crystal, symmetry, case, lab value, method, remark, theoretical band gap Eg [eV]
As2 B2 Ga1 P1, P3m1, -, -, LDA (VWN), -, 0.0
Mo4S2Se3Te3, Pm, -0.75% uniaxial strain along [100], -, PBE+D3(BJ), -, 0.0
Ga2 In1 N3, P3m1, -, -, GW (G0W0@PBE), -, 1.2
S3 W1, P4/ncc, -, -, HSE, -, 1.5
ordered CdS0.5Te0.5, P3m1, -1% axial strain in the [11-20] direction, -, HSE, "doubtful: the step to a band edge, which was taken from another method's bands, may not hold here", 0.8
ordered Sn0.25Si0.75, P-4m2, -, -, GW (G0W0@PBE), -, 0.6
Ge3 N4, I-43d, -, -, HSE06@PBE, -, 3.3
HfPbO4, P-4m2, on the lattice of HfZrO4, -, HSE, -, 1.7
Cl1 Cs1 I2 Sn1, Pmmm, -0.5% axial strain in the [010] direction, -, HSE, -, 2.4
C6 Si1 Ta5, P31m, -, -, GGA-PBEsol, -, 0.0
Cd1 Pb1 S2, P3m1, -, -, B3LYP, -, 2.3
F1 Li1, -, at 2.5 GPa, "F1 Li1 (Fm-3m) at ambient pressure: band gap = 13.6 eV (direct, at zone centre)", rSCAN, -, 11.0